First-principles data

- TiOF (space group P41212): PET-OMat-S (machine-learned potential) volume per atom 12 Å³/atom
- 2H-CuO2Y: hybrid DFT (HSE06) (remark: doubtful: two programs disagree under PBEsol) imaginary refractive index (193 nm) 0.614
- Fe7Nb2 (space group Fmmm, No. 69): DFT (PBEsol) spin polarisation of the electronic states near the Fermi level -0.40 %, maximum spin magnetic moment on a single atom 1.953 μB
- ZrTiN2 (space group C2/m), -3% uniaxial strain along [100]: DFT (r2SCAN) unit-cell edge length a 10.07 Å, cell parameter along the b axis 3.160 Å, lattice constant c 5.485 Å, density ρ 6.450 g/cm^3, average nearest-neighbor distance 2.155 Å, shortest Ti nearest-neighbour distance 2.123 Å
- C4H7I2NS2 (space group Cc, No. 9), at 2.5 GPa: rVV10 frequency of the lowest Γ-point optical mode (negative values denote imaginary frequencies) 42.23 cm-1
- As3SbSe6 (space group P21/m, No. 11), +1.6% uniaxial strain along [100]: HSE06+D3 calculated minimum direct energy gap 1.184 eV, E_strain 0.429 meV/atom, applied uniaxial stress (σ > 0 for tension) 0.348 GPa
- FInO3Se (space group P-1, No. 2): DFT (r2SCAN) hole effective mass m_h* harmonically averaged over directions 2.490 m₀, median photon energy hν for optical transitions 9.207 eV
- Cs2HI (space group P4/mbm), +0.5% biaxial strain in the (001) plane: DFT (r2SCAN) unit-cell edge length a 8.936 Å, lattice constant c 4.353 Å, density ρ 3.762 g/cm^3, average nearest-neighbor distance 3.313 Å, shortest H nearest-neighbour distance 3.099 Å, first-shell H bond distance (max.) 3.099 Å
- GeSc2SiV2 (space group I4mm, No. 107): DFT (r2SCAN) volume per atom 17 Å³/atom
- Cu2SnTe3 (space group Cmc21, No. 36): DFT (PBEsol) volume per atom 28 Å³/atom
- Mg4Sb2N (space group I4/mmm), on the lattice of Mg4Bi2N: TM density of states within about 0.2 eV of the Fermi energy 0.418 states/eV per atom
- C2N2Nb3V (space group P3m1, No. 156): DFT (r2SCAN) formation energy from the elements -0.8 eV/atom
- Au3SbO4 (space group P-43n): MACE-MPA-0 (machine-learned potential) frequency of the lowest Γ-point optical mode (negative values denote imaginary frequencies) -152.4 cm-1
- Ni7PdSi8 (space group Cm, No. 8), +1% biaxial strain in the (010) plane: MACE-MPA-0 (machine-learned potential) volume per atom 12 Å³/atom
- Br3C2N (space group P21/c, No. 14), at 1.5 GPa: r²SCAN+D3(BJ) (remark: doubtful) hole effective mass m_h* harmonically averaged over directions 2.764 m₀
- MgNiPdSi2Sr (space group P2/m, No. 10): DFT (r2SCAN) formation energy from the elements -0.6 eV/atom